Simulation summary

| Crystal | Symmetry | Case | Method | WF [eV] |
|---|---|---|---|---|
| tetragonal ZrGa₃ | I4/mmm, #139 | (1 0 0) surface, 7.8-Å-thick slab | r2SCAN | 4.29 |
| LaPd2Sb2 | P4/nmm | (100) surface, 4.7 Å film | r2SCAN+rVV10 | 4.40 |
| rhombohedral Sn₂SSe | R3̄m, #166 | (112̄0) surface, 6.3-Å-thick slab | r2SCAN | 4.15 |
| TiGeSi | Fdd2 | (100) surface, 3.7 Å film | LDA | 4.06 |